{"formula": "tetragonal Cd3 Mg2 S4 Te1", "sg": "I-4m2", "xc": "PET-OMat-S (machine-learned potential)", "E_f [eV per atom]": -0.89}
{"formula": "tetragonal Ga1 In1 N2", "sg": "P-4m2", "case": "(001) plane strained biaxially by -1%", "xc": "DFT-PBE", "lowest zone-center optical phonon frequency (negative if imaginary) [cm⁻¹]": 142.1}
{"formula": "Pb4BeS4Se", "sg": "Cm", "xc": "DFT-PBE", "E_f [eV per atom]": -0.56}
{"formula": "zinc-blende gallium mononitride", "case": "(001) plane strained biaxially by -0.75%", "observed": "unstrained GaN (β, F-43m): band gap 3.23 eV (300 K, direct)", "xc": "GW (G₀W₀@PBE)", "calculated VBM–CBM gap [eV]": 2.66}
{"formula": "C54-titanium disilicide", "case": "under uniaxial strain of +1% in the [001] direction", "xc": "PET-OMat-S (machine-learned potential)", "E(ε) − E(0) [meV per atom]": 1.431, "σ (uniaxial, tension positive) [GPa]": 3.241}
{"formula": "trigonal C2 Li2 Pt1", "sg": "P-3m1", "case": "under uniaxial strain of -0.5% in the [11-20] direction", "xc": "DFT-r2SCAN", "avg. transverse strain ε_T [%]": 0.292}
{"formula": "rhombohedral Ag1 Al1 S1 Se1", "sg": "R3m", "case": "(0001) plane strained biaxially by +3%", "xc": "DFT-PBE", "lowest zone-center optical phonon frequency (negative if imaginary) [cm⁻¹]": 49.94}
{"formula": "WMoGeSi3", "sg": "Amm2", "xc": "MS2", "electronic DOS in a window of about ±0.2 eV centered on the Fermi energy [states/eV per atom]": 0.087}
{"formula": "monoclinic titanium trisulphide", "sg": "P2₁/m", "case": "(001) plane strained biaxially by +1.5%", "xc": "PET-MAD-S 1.6+D3(BJ) (machine-learned potential)", "E(ε) − E(0) [meV per atom]": 3.617, "mean in-plane stress σ_∥ (positive = tensile) [GPa]": 2.051}
{"formula": "δ-molybdenum mononitride", "sg": "P6₃mc", "observed": "a = 5.725, c = 5.608 Å (hexagonal, superstructure cell with doubled axes); MoN (hexagonal): density 9.18 g/cm³ (theoretical density)", "xc": "PBE+D3(BJ)", "lattice parameter a [angstrom]": 5.691, "lattice parameter c [angstrom]": 5.624, "density [g/cm3]": 9.261, "mean nearest-neighbour distance [angstrom]": 2.134, "closest interatomic contact involving molybdenum [angstrom]": 2.119}
{"formula": "cubic disodium disulfide", "sg": "Pm-3m", "xc": "TPSS", "electronic DOS in a window of about ±0.2 eV centered on the Fermi energy [states/eV per atom]": 0.881, "average electron speed at the Fermi level [10⁵ m/s]": 5.049}
{"formula": "trigonal C1 N1 Ti1 W1", "sg": "P3m1", "xc": "PET-MAD-S 1.6 (machine-learned potential)", "remark": "without LO-TO splitting", "maximum zone-center phonon frequency (no LO-TO splitting) [cm⁻¹]": 713}